First-principles data

| crystal | system | functional | remark | result |
|---|---|---|---|---|
| otherwise H-terminated Si(001)-2×1 | band of the symmetric Si-H stretch of SiH2 bonded to Cl and Ge (one mode per cell) at the reacting site after the step SiH2Cl2(g) → SiH2Cl* + Cl* (at the two atoms of one dimer (bare Si and bare Ge)), cell area 2.4 nm² | r2SCAN+rVV10 | the product may have lower forms | harmonic normal-mode frequency 2197 cm^-1; anharmonic vibrational frequency in the Morse approximation 2118 cm^-1; harmonic frequency with H replaced by D 1571 cm^-1 |
| alpha-cristobalite SiO2 (101) surface carrying 4.9 × 10¹⁴ NH2/cm² | band of the symmetric C-H stretch of CH3 bonded to C (3 modes per cell) at the reacting site after the step N-H* + Hf(NEtMe)4 → N-Hf(NEtMe)3* + HNEtMe, cell area 1.6 nm² | r2SCAN+rVV10 | such values missed their lab check in r2SCAN+rVV10; one of several forms of this termination; the product may have lower forms | intensity-weighted average harmonic wavenumber 3005 cm^-1; anharmonic vibrational frequency in the Morse approximation 2876 cm^-1; harmonic frequency with H replaced by D 2160 cm^-1 |